First-principles data

PBEsol+D3(BJ) predicts that ordered AlP$_{0.5}$As$_{0.5}$ [R3m, #160] (remark: doubtful: it includes the strain energy of another functional's geometry) has an energy relative to the I-42d ordering of 6.539 meV/atom.
r2SCAN gives Ti$_2$Ni$_4$ZnAl [P-3m1, #164] (uniaxial [1-100] strain of -1.2%) an average transverse strain of 0.399 %.
HSE06 predicts that SrPbO$_2$ [P-3m1, #164] has a calculated direct band gap of 1.618 eV.
r2SCAN predicts that Y4SeO2 [R-3m] (-0.5% biaxial strain in the (11-20) plane) has a unit cell dimension c of 35.70 angstrom, a ρ of 5.685 g/cm3, a nearest-neighbor distance averaged over all atoms of 2.483 angstrom, a shortest O nearest-neighbour distance of 2.364 angstrom, a longest center-to-vertex distance in the O coordination polyhedron of 2.557 angstrom and a (11-20) out-of-plane strain of 0.323 %.